Crystal  System  Method  Remark  Ru 3d5/2 binding energy shift relative to the substrate peak [eV]  Initial-state part of BE(Ru 3d5/2) − BE(substrate Ru 3d5/2) [eV]  Final-state contribution to the Ru 3d5/2 core-level shift relative to the substrate peak [eV]
clean RuAl(110) slab  surface Ru atom (bonded to 6 Al and 4 Ru, and to F and B of the adsorbate; 0.1 Å above the adsorbate-free surface's top heavy atom; one of 2 alike) beside intact adsorbed BF3, coverage 1.00 per nm²  r2SCAN ΔSCF on r2SCAN+rVV10 geometries  its lab check passed, but had no case like this  0.03  0.14  -0.11